* tetragonal BaWO4: r2SCAN meta-GGA ΔEf -2.88 eV/atom [experiment: formation enthalpy = -402 kcal/mol (298 K)]
* CuBe2BS4 in I-42m, temperature: 300: Boltzmann equation in PBEsol PBEsol-BTE ⟨κ_lat⟩ at 300 K 25.02 W/(m·K), smallest principal value of the PBEsol BTE lattice thermal conductivity tensor at 300 K 24.53 W/(m·K), ratio of highest to lowest directional lattice thermal conductivity at 300 K from the Boltzmann transport equation with PBEsol 1.06, mean relative phonon linewidth at 300 K (BTE, PBEsol) 0.7 %, fraction of lattice thermal conductivity due to wave-like tunneling at 300 K from the Boltzmann transport equation with PBEsol 1 %